| Compound | Case | Theory | Adsorption heat [kJ/mol] | Barrier to diffusion through the crystal [RT] | Base-10 logarithm of the Henry's law coefficient in mmol/g/bar |
|---|---|---|---|---|---|
| ZSM-22-type SiO2 (TON) at 1 bar and 310 K | pure xenon gas | VASP (rev-vdW-DF2) | 35.2 | 0.934 | 1.84 |